{"formula": "Co2RuIr", "sg": "I-4m2", "xc": "r²SCAN", "average imaginary part of the interband relative permittivity (800–2500 nm)": 57}
{"formula": "La2Pd8Sb", "sg": "Amm2", "xc": "r²SCAN", "average imaginary part of the interband relative permittivity (800–2500 nm)": 35}
{"formula": "MgZrSn", "sg": "Pnma", "xc": "r²SCAN", "average imaginary part of the interband relative permittivity (800–2500 nm)": 30}
{"formula": "NbNiRuZn", "sg": "I-4m2", "xc": "r²SCAN", "average imaginary part of the interband relative permittivity (800–2500 nm)": 30}